Simulation summary

| formula | method | remark | result |
|---|---|---|---|
| P41212 SiO2(001) on I-42d CuBS2(101) | r2SCAN+rVV10 | - | work of interfacial separation 0.621 J/m^2; shortest interatomic distance across the interface 1.37 angstrom; interfacial dipole -0.222 eV |
| Fd-3m Si(110) on top of Pmc21 ScAlN2(110) [wurtzite (10-10)], fit 2 | r2SCAN+rVV10 | - | work of interfacial separation 1.98 J/m^2; shortest interatomic distance across the interface 1.80 angstrom; interfacial dipole 2.48 eV |
| Fm-3m ZrC(100) on top of Fm-3m Cu(111), fit 2 | r2SCAN+rVV10 | - | work of interfacial separation 2.36 J/m^2; shortest interatomic distance across the interface 2.06 angstrom; Φ(ZrC) − Φ(Cu) -0.889 eV |
| F-43m InSb(111)A on Fddd RuAl2(001) | r2SCAN+rVV10 | - | work of interfacial separation 1.91 J/m^2; shortest interatomic distance across the interface 2.62 angstrom |
| C2/m MgV2O6(001) on top of Cmcm InVO4(001) | r2SCAN+rVV10 | - | work of interfacial separation 0.990 J/m^2; shortest interatomic distance across the interface 1.73 angstrom; interfacial dipole -0.420 eV |
| P21/m ZrTe3(001) on top of P-4m2 InGaAs2(100) [zincblende (110)] | r2SCAN+rVV10 | this method failed a lab check: work of separation | work of interfacial separation 0.420 J/m^2 |
| Pnma LaGaO3(110) on top of Pcca BiGaO3(010) | r2SCAN+rVV10 | - | work of interfacial separation 1.03 J/m^2; shortest interatomic distance across the interface 2.13 angstrom; interfacial dipole 0.753 eV |
| Im-3m K(100) on top of P4/nmm InBi(001) | r2SCAN+rVV10 | - | work of interfacial separation 1.02 J/m^2; shortest interatomic distance across the interface 3.46 angstrom; Φ(K) − Φ(InBi) -2.25 eV |
| Ni(111) on In2O3(110) (bixbyite structure) | r2SCAN+rVV10 | this method failed a lab check: a work of adhesion's change between two substrates | work of separation (WoS) 1.99 J/m^2; adhesion work (no more than twice the surface energy of the metal) 1.99 J/m^2; equilibrium contact angle 101 degrees |
| Fm-3m KF(100) on top of I4/mcm KN3(001) | r2SCAN+rVV10 | - | work of interfacial separation 0.174 J/m^2; shortest interatomic distance across the interface 2.84 angstrom; interfacial dipole -0.277 eV |
| Fm-3m LuS(100) on Pm-3m SrTiO3(100) | r2SCAN+rVV10 | this method failed a lab check: work of separation | work of interfacial separation 3.02 J/m^2 |
| P63mc InN(10-10) on top of F-43m AlP(100) | r2SCAN+rVV10 | - | work of interfacial separation 2.18 J/m^2; shortest interatomic distance across the interface 1.83 angstrom; interfacial dipole -0.753 eV |
| P-3m1 MgBr2(0001) on top of P63/mmc GaS(0001) | r2SCAN+rVV10 | - | work of interfacial separation 0.191 J/m^2; shortest interatomic distance across the interface 3.57 angstrom; interfacial dipole -0.0333 eV |
| P-6m2 WC(10-10) on F-43m ZnS(110) | r2SCAN+rVV10 | this method failed a lab check: work of separation | work of interfacial separation 1.05 J/m^2 |
| F-43m GaSb(110) on top of F-43m BeSe(110) | r2SCAN+rVV10 | - | work of interfacial separation 0.168 J/m^2; shortest interatomic distance across the interface 3.64 angstrom; interfacial dipole 0.0511 eV |
| Fm-3m LiBr(100) on top of Fm-3m NaCl(100) | r2SCAN+rVV10 | - | work of interfacial separation 0.502 J/m^2; shortest interatomic distance across the interface 2.60 angstrom; interfacial dipole 1.28 eV |
| Fm-3m CaS(100) on top of R-3m RbErS2(0001) | r2SCAN+rVV10 | - | work of interfacial separation 0.154 J/m^2; shortest interatomic distance across the interface 3.60 angstrom; interfacial dipole 0.351 eV |
| R-3m HgIn(01-12) on F-43m AlSb(110) | r2SCAN+rVV10 | this method failed a lab check: work of separation | work of interfacial separation 0.732 J/m^2 |
| F-43m AlAs(110) on top of R-3 ZnSnF6(01-12) | r2SCAN+rVV10 | - | work of interfacial separation 0.930 J/m^2; shortest interatomic distance across the interface 1.75 angstrom; interfacial dipole -1.56 eV |
| Fd-3m Si(110) on top of R-3 Y6WO12(11-20) | r2SCAN+rVV10 | - | work of interfacial separation 1.32 J/m^2; shortest interatomic distance across the interface 1.66 angstrom; interfacial dipole 2.32 eV |
| Fm-3m KF(100) on top of R-3m KLaO2(10-14) | r2SCAN+rVV10 | - | work of interfacial separation 0.791 J/m^2; shortest interatomic distance across the interface 2.62 angstrom; interfacial dipole -0.422 eV |
| Ir(111)/ZrO2(100) (polar orthorhombic hafnia type) interface | r2SCAN+rVV10 | this method failed a lab check: a work of adhesion's change between two substrates | work of separation (WoS) 1.68 J/m^2; adhesion work (no more than twice the surface energy of the metal) 1.68 J/m^2; equilibrium contact angle 115 degrees |
| Fm-3m Rh(110) on top of P63/mmc BN(0001) | r2SCAN+rVV10 | this method failed a lab check: work of separation | work of interfacial separation 0.993 J/m^2 |
| Fm-3m Pt(111) on Pm-3m NdHg(111) | r2SCAN+rVV10 | - | work of interfacial separation 3.77 J/m^2; shortest interatomic distance across the interface 2.77 angstrom; Φ(Pt) − Φ(NdHg) 3.13 eV |
| Fd-3m MgAl2O4(110) on top of Fm-3m SrF2(110) | r2SCAN+rVV10 | - | work of interfacial separation 1.05 J/m^2; shortest interatomic distance across the interface 1.80 angstrom; interfacial dipole 1.34 eV |
| Fm-3m BaF2(111) on top of R-3m GeSb2Te4(0001) | r2SCAN+rVV10 | - | work of interfacial separation 0.297 J/m^2; shortest interatomic distance across the interface 3.49 angstrom; interfacial dipole 0.0751 eV |
| I41/amd TaBO4(100) on Imma Zn2SnO4(101) [spinel (111)] | r2SCAN+rVV10 | - | work of interfacial separation 1.11 J/m^2; shortest interatomic distance across the interface 1.93 angstrom; interfacial dipole 1.22 eV |
| P63mc CdS(11-20) on top of Pmc21 ScAlN2(110) [wurtzite (10-10)] | r2SCAN+rVV10 | - | work of interfacial separation 1.10 J/m^2; shortest interatomic distance across the interface 2.17 angstrom; interfacial dipole 1.50 eV |
| P21/c HfO2(10-1) on top of P21/c La2SiO5(100), fit 2 | r2SCAN+rVV10 | - | work of interfacial separation 1.58 J/m^2; shortest interatomic distance across the interface 1.67 angstrom; interfacial dipole 1.28 eV |
| P-3m1 TiSe2(0001) on top of R-3c Al2O3(0001) | r2SCAN+rVV10 | this method failed a lab check: work of separation | work of interfacial separation 0.449 J/m^2 |
| Im-3m W(110) on P42/mnm IrO2(100) | r2SCAN+rVV10 | - | work of interfacial separation 5.02 J/m^2; shortest interatomic distance across the interface 2.03 angstrom; Φ(W) − Φ(IrO2) -1.18 eV |
| Fm-3m Co2FeAl(111) on R-3c Al2O3(0001) | r2SCAN+rVV10 | this method failed a lab check: work of separation | work of interfacial separation 1.77 J/m^2 |